{"formula": "beta-magnesium silicide", "case": "interstitial C atom (C_i)", "xc": "r2SCAN, against HSE06's band edges", "donor transition level below the conduction band minimum [eV]": 0.28, "defect acceptor level above the valence band edge [eV]": 0.36, "energy separation between the deepest defect level and the nearest band edge [eV]": 0.28}